Simulation summary

zincblende indium(III) phosphide, Cd_{In}–Si_{In} center, charge 0, Cs symmetry, local vibrational mode: the highest of 8 found about its light atoms, mainly a stretch of P-Si
functional: PBEsol at r2SCAN's lattice
remark: further local modes may be missing
harmonic wavenumber for a supercell of 64 lattice sites with single-k-point sampling: 419 cm^-1

SiO2(101) (α-cristobalite, 4.9 single silanols/nm²), band of the bend of OH bonded to Si (mixed with the Si-O stretch of OH bonded to Si; one mode per cell) at the reacting site before the step O-Hf(C5H5)(NMe2)(OH)* + H2O → O-Hf(C5H5)(OH)2* + HNMe2 (earlier: HfCp(NMe2)3 binds at O-H and loses NMe2 as HNMe2, then H2O replaces the grafted group's NMe2 with OH, releasing HNMe2), cell area 1.6 nm²
functional: PBEsol
remark: such values missed their lab check in r2SCAN+rVV10
harmonic frequency ω: 866 cm^-1

m-HfO2(-111) surface without adsorbates, band of the rock of CH3 bonded to N (the 2nd highest in wavenumber of 3 such; one mode per cell) at the reacting site after the step SiMe2(NMe2)2 → SiMe2(NMe2)* + NMe2*, cell area 1.3 nm²
functional: PBEsol
remark: such values missed their lab check in r2SCAN+rVV10; the product may have lower forms
harmonic frequency ω: 1127 cm^-1

adsorbate-free Ru(0001), band of the C-H stretch of CH3 bonded to N (the 4th highest in wavenumber of 4 such; one mode per cell) at the reacting site after the step Ti(NMe2)4 → Ti(NMe2)3* + NMe2*, cell area 1.0 nm²
functional: rev-vdW-DF2
remark: such values missed their lab check in r2SCAN+rVV10; the product may have lower forms
harmonic frequency ω: 2702 cm^-1